Simulation summary

| crystal | space group | system | method | remark | result |
|---|---|---|---|---|---|
| hexagonal zirconium monoxide | - | (10-10) surface plane, 16.7 Å film | PBEsol | - | density of states within about 0.2 eV of the Fermi energy 0.372 states/eV per atom |
| VNi | P4/nmm | (001) surface, 10.8 Å film | MVS | - | density of states within about 0.2 eV of the Fermi energy 0.877 states/eV per atom; spin polarisation near the Fermi level 26.78 %; maximum local spin moment 1.585 Bohr magnetons |
| BiIn5Mg2 | No. 55 | (100) surface plane, 13.6 Å film | HSE06 | - | density of states within about 0.2 eV of the Fermi energy 0.380 states/eV per atom |
| Y3PtIn3Sn2 | P-62m | (10-10) surface, 13.0 Å film | rev-vdW-DF2 | - | density of states within about 0.2 eV of the Fermi energy 0.382 states/eV per atom |
| SnMoTi | No. 139 | (110) surface plane, 8.9 Å film | r2SCAN | - | density of states within about 0.2 eV of the Fermi energy 0.910 states/eV per atom |
| Au6Sr2Ba | No. 191 | (10-10) surface plane, 21.4 Å film | PBEsol | doubtful | density of states within about 0.2 eV of the Fermi energy 0.286 states/eV per atom |
| CaSr8 | No. 139 | (100) surface plane, 12.4 Å film | r2SCAN | doubtful | density of states within about 0.2 eV of the Fermi energy 1.406 states/eV per atom |
| SnTe5 | No. 10 | - | HSE06 | - | density of states within about 0.2 eV of the Fermi energy 0.332 states/eV per atom |
| GaCa5 | No. 123 | (101) surface plane, 10.9 Å film | PBEsol | - | density of states within about 0.2 eV of the Fermi energy 1.154 states/eV per atom |
| NiTi2P | No. 11 | (001) surface plane, 12.9 Å film | PBEsol | - | density of states within about 0.2 eV of the Fermi energy 1.081 states/eV per atom |
| Ca3WN3 | P63/m | (0001) surface, 5.0 Å film | PBEsol | - | density of states within about 0.2 eV of the Fermi energy 0.663 states/eV per atom |
| MoWCr2N4 | No. 187 | - | HSEsol | - | density of states within about 0.2 eV of the Fermi energy 0.339 states/eV per atom |
| AgPdV2S4 | No. 164 | - | r2SCAN | - | density of states within about 0.2 eV of the Fermi energy 0.402 states/eV per atom |
| Au2Y | No. 139 | - | HSE06 | - | density of states within about 0.2 eV of the Fermi energy 0.298 states/eV per atom; average band velocity magnitude at E_F 7.603 10⁵ m/s |
| SnAsTe3 | No. 160 | 2D sheet, 2 layers | r2SCAN+rVV10+SOC | - | density of states within about 0.2 eV of the Fermi energy 0.442 states/eV per atom |
| Sn2VSe6 | No. 162 | 2D sheet, 2 layers | LDA | doubtful: the cells may differ in a second way, such as a distortion that only some of them made, so their differences needn't come from the stated change | density of states within about 0.2 eV of the Fermi energy 0.277 states/eV per atom |